When C8H8Br4 (P21/c) is calculated with HSE06+D3, the minimum first-shell coordination distance d_min of H is 1.088 Å and the d_max from H to its first coordination shell is 1.097 Å.
When C4H3BrN2 (P21/c) is calculated with r2SCAN+D3(BJ), the minimum first-shell coordination distance d_min of H is 1.085 Å and the d_max from H to its first coordination shell is 1.086 Å.